Calculated properties

Calculations on a Zn atom (bonded to 4 O; 3.74 Å from the defect) at interstitial H (charge -1; as H on metal; nearest metals Ga at 1.5 Å, Ga at 2.8 Å, Zn at 3.0 Å, Ga at 3.1 Å and Zn at 3.7 Å) in low-density a-InGaZnO4 model with ρ = 5.24 g·cm⁻³ with DFT-r2SCAN (remark: not checked against measurements; a learned potential made the glass; usually not the lowest form at this charge; without the cell's charged background, about 0.2 eV higher per unit of positive charge; with the core hole its sign may differ) yield an initial-state Zn 1s binding energy relative to the average for zinc in the defect-free film of 0.03 eV and a defect-induced initial-state shift in the Zn 1s binding energy of the same atom of -0.02 eV.
Calculations on a Zn atom (bonded to 4 O; 3.14 Å from the defect) at an O vacancy (charge +2; the missing O was bonded to 1 Ga and 3 Zn; nearest metals Zn at 2.1 Å, Ga at 2.3 Å, Zn at 2.5 Å, Zn at 2.6 Å and Zn at 3.1 Å) in amorphous In-Ga-Zn oxide (In:Ga:Zn = 1:3:6) with DFT-r2SCAN (remark: not checked against measurements; a learned potential made the glass; includes a lasting rearrangement of the glass; without the cell's charged background, about 0.2 eV higher per unit of positive charge; with the core hole its sign may differ) yield an initial-state Zn 1s binding energy relative to the average for zinc in the defect-free film of -0.16 eV and a defect-induced initial-state shift in the Zn 1s binding energy of the same atom of -0.06 eV.
With DFT-r2SCAN, we obtain for a Zn atom (bonded to 4 O; 3.80 Å from the defect) at an O vacancy holding one H (charge +1; as H on metal; the missing O was bonded to 1 In and 3 Zn; nearest metals Zn at 1.9 Å, Zn at 1.9 Å, Zn at 1.9 Å, In at 2.4 Å and Zn at 3.4 Å) in non-crystalline In–Ga–Zn oxide with [In]:[Ga]:[Zn] = 1:1:4 (remark: not checked against measurements; a learned potential made the glass; without the cell's charged background, about 0.2 eV higher per unit of positive charge; with the core hole its sign may differ) an initial-state Zn 1s binding energy relative to the average for zinc in the defect-free film of 0.19 eV and a defect-induced initial-state shift in the Zn 1s binding energy of the same atom of 0.04 eV.